DFT results

DFT-PBEsol gives orthorhombic CoCuPt$_8$ (Cmmm) a K$_0$ of 264 GPa. DFT-PBEsol predicts that rhombohedral Ba$_3$SrO$_3$ (R3m) has a K$_0$ of 37 GPa. PET-OMAD-S (machine-learned potential) predicts that rhombohedral TiIr$_3$ (R$\bar{3}$m) has a K$_0$ of 295 GPa. DFT-HSE06 gives monoclinic BaSrPtCl (P2$_1$/m) a K$_0$ of 32 GPa. MACE-MPA-0 (machine-learned potential) gives tetragonal Cd$_2$GeSe$_4$ (I$\bar{4}$2m) a K$_0$ of 25 GPa. DFT-PBEsol predicts that monoclinic Be$_2$ZnCdTe$_4$ (Pm) has a K$_0$ of 52 GPa. PET-OMat-S (machine-learned potential) predicts that trigonal Cu$_2$Ga$_2$Sn (P$\bar{3}$m1) has a K$_0$ of 67 GPa. GFN1-xTB (tight binding) gives trigonal Ga$_2$AlBAs$_4$ (P3m1) a K$_0$ of 75 GPa. PET-MAD-S 1.6 (machine-learned potential) predicts that tetragonal ScAg$_5$Si (P4/mmm) (remark: doubtful: it relaxed to a cell whose proportions differ from the given one's by over 8%) has a K$_0$ of 80 GPa. DFT-PBEsol predicts that YCuC2 (Amm2) has a K$_0$ of 149 GPa. DFT-PBEsol gives hexagonal Ta$_3$C$_2$S (P6$_3$/mmc) a K$_0$ of 275 GPa. DFT-r2SCAN gives cubic YGa$_3$ (Pm$\bar{3}$m) a K$_0$ of 73 GPa. DFT-HSE06 predicts that orthorhombic Ta$_4$CuAg$_2$ (Cmmm) has a K$_0$ of 185 GPa. rVV10 predicts that trigonal ZnAt$_2$ (P$\bar{3}$m1) has a K$_0$ of 22 GPa. PET-OMat-S (machine-learned potential) gives rhombohedral Hg$_2$Zn$_5$S$_5$Te$_2$ (R3m) a K$_0$ of 52 GPa. DFT-HSE06 predicts that hexagonal CaVB$_4$ (P6/mmm) has a K$_0$ of 194 GPa. DFT-PBEsol gives tetragonal AuHg$_2$InTe$_4$ (I$\bar{4}$2m) a K$_0$ of 46 GPa. DFT-PBEsol gives tetragonal Ti$_3$AuRh$_2$ (P4/mmm) a K$_0$ of 187 GPa. DFT-PBEsol gives cubic Ru$_3$PdAl$_4$ (Im$\bar{3}$m) a K$_0$ of 210 GPa. DFT-PBEsol predicts that hexagonal BaRh$_6$Si$_4$ (P$\bar{6}$m2) has a K$_0$ of 193 GPa. MACE-MPA-0 (machine-learned potential) predicts that V5Ir (Cmmm) has a K$_0$ of 219 GPa. DFT-HSE06 predicts that LuSc3Zn2In2 (I4mm) has a K$_0$ of 72 GPa. PET-MAD-S 1.6 (machine-learned potential) predicts that tetragonal MgZrIn$_6$ (P4/mmm) has a K$_0$ of 55 GPa. DFT-HSE06 predicts that hexagonal SrIrAs (P6$_3$/mmc) has a K$_0$ of 91 GPa. DFT-PBEsol gives cubic KTlZn$_2$F$_6$ (Fm$\bar{3}$m) a K$_0$ of 83 GPa. DFT-PBEsol predicts that tetragonal BaAuZn$_2$Ga (I4mm) has a K$_0$ of 63 GPa. DFT-PBEsol gives KRb2TlCl6 (R-3) a K$_0$ of 15 GPa. PET-MAD-S 1.6+D3(BJ) (machine-learned potential) predicts that tetragonal AgInCl4 (I-4) has a K$_0$ of 12 GPa. DFT-PBEsol predicts that rhombohedral Th$_3$As$_4$ (R$\bar{3}$m) has a K$_0$ of 80 GPa. SevenNet-0 (machine-learned potential) predicts that orthorhombic PtNi$_3$Ge$_2$Si$_2$ (Amm2) has a K$_0$ of 159 GPa. DFT-PBEsol predicts that hexagonal Fe$_6$BGe$_2$ (P$\bar{6}$2m) has a K$_0$ of 199 GPa. DFT-PBEsol gives YCu4Ga (Cmmm) a K$_0$ of 124 GPa.